When a surface Ti atom (bonded to 5 N, and to N of the adsorbate; 0.1 Å below the adsorbate-free surface's top heavy atom) beside intact adsorbed 1,2,4-triazole on clean TiN(100) surface (coverage 0.86 per nm²) is calculated with r²SCAN ΔSCF on r²SCAN+rVV10 geometries (remark: its lab check passed, but had no case like this; its calibration, in a metal, may not carry over), the E<sub>B</sub>(Ti 2p3/2) (E<sub>F</sub> = 0, calibrated to one experimental line) is 454.84 eV.
When H interstitial in low-density amorphous InGaZnO<sub>4</sub> (5.24 g/cm³) (168-atom sample no. 8, Fermi level at the conduction band minimum, against ½H2) is calculated with DD-PBE0 (remark: a learned potential made the glass; the activation energy is too high, to judge by measurements), the formation plus migration energy for long-range diffusion, from the lowest-energy site, charge state +1 is 1.14 eV.
We ran r2SCAN on an isolated [001] wire in vacuum, 0.44 nm in diameter, of tungsten disilicide (I4/mmm, No. 139) (9 atoms per repeat, as W3Si6) (remark: not checked against measurements; partly reconstructed from the ideal cut; magnetic here, unlike the bulk, perhaps spuriously) and found that its formation energy per atom relative to the parent bulk crystal at 0 K is 1.810 eV/atom and its excess energy per unit nominal surface area at 0 K is 2.40 J/m2.
When the reaction O-H* + Hf(NMe2)4 → O-Hf(NMe2)3* + HNMe2 (Hf(NMe2)4 = tetrakis(dimethylamido)hafnium) at a full inhibitor layer of pivalic acid (bound by tBuCOOH + OH* → C5H9O2* + H2O; 3.3 per nm²) on amorphous HfO<sub>2</sub> surface with an OH density of 6.7 nm⁻² (1.19 nm² cell, gas at 10 Pa) is calculated with transition-state theory on optB88-vdW//r²SCAN+rVV10 (remark: not checked against measurements; a surface atom is drawn up, over an unknown barrier; an unconfirmed saddle; one patch of a glass that a learned potential made; with estimated vibrations), the log10 of the net rate per site in s⁻¹ at 150 °C, ignoring competing reactions is -24.4, the log10 of the net rate per site in s⁻¹ at 250 °C, ignoring competing reactions is -20.8 and the log10 of the net rate per site in s⁻¹ at 350 °C, ignoring competing reactions is -18.3.
We ran ωB97M-V/SMD//B3LYP-D4 with 12 explicit outer waters on [ZnCl(H<sub>2</sub>O)<sub>5</sub>]⁺(aq) (octahedral, singlet) and found that its combined IAO charge of all outer-sphere H2O molecules is 0.30 e.
We ran RPBE//rev-vdW-DF2 on the dissociation step *Si(CH<sub>3</sub>)<sub>3</sub> → *Si(CH<sub>3</sub>)<sub>2</sub> + *CH<sub>3</sub> on the (110) facet of Mo and found that its reaction barrier measured from the adsorbed reactant is 0.61 eV.
We ran HSE06 on r²SCAN geometries on an O atom (neighbours Zn at 2.04 Å (which has 5 O), In at 2.06 Å (5 O), Zn at 2.15 Å (5 O), In at 2.21 Å (5 O); 2.55 Å from the defect) at interstitial H (charge -1; as H on metal; nearest metals In at 1.8 Å, Zn at 1.9 Å, In at 2.5 Å, In at 2.8 Å and Zn at 2.8 Å) in amorphous In-Zn oxide (In:Zn = 1:1) (remark: such values missed their lab check; a learned potential made the glass; usually not the lowest form at this charge; the sign means little, as η is near 1) and found that its ¹⁷O quadrupole coupling constant (C_Q) is 2.55 MHz and its electric-field-gradient (EFG) asymmetry η is 0.90.
When the etch step HCl(g) → Cl (on 1 Zr) + H (on 1 O) (HCl splitting its H-Cl bond, starting over Zr and O) on hydroxylated monoclinic ZrO2(-111), with 4.5 bridging OH per nm² (1.33 nm² cell) is calculated with HSE06-D3(BJ)//r²SCAN+rVV10 (remark: not checked against measurements), the energy change on forming the product from the separated reactants is -1.68 eV.